Calculated properties

crystal, symmetry, case, method, WF [eV]
LiCaSi2, Pnma, "(001) surface, ending in Si over Ca", r²SCAN, 3.47
Nb-Co compound Nb2Co7, Fmmm, "(0 1 0) facet, 2 Co termination above 2 Co and 2 Co", r²SCAN, 4.58
chromium cobalt phosphide (CrCoP), Pnma, "(0 0 1) facet, Cr termination above P", r²SCAN, 4.37
Ag2TeSe3, Cc, "(1 0 0) facet, Te0.5Se0.5 (out of Ag2TeSe3) termination above Ag2TeSe3", r2SCAN+rVV10, 5.01